## a-SiO2 surface at a coverage of 4.1 OH/nm², band of the C-C stretch of CH2 bonded to C and Si (mixed with the C-C stretch of CH3 bonded to C; rock of CH3 bonded to C; one mode per cell) at the reacting site before the step O-H* + O-Si(nPr)Cl2* → (O)2Si(nPr)Cl* + HCl (earlier: Si(nPr)Cl3 binds at O-H and loses Cl as HCl), 1.5 nm² cell
GGA-PBEsol results
remark: such values missed their lab check in r2SCAN+rVV10; one small patch, and a learned potential made the glass
harmonic vibrational wavenumber ν̃: 891 cm⁻¹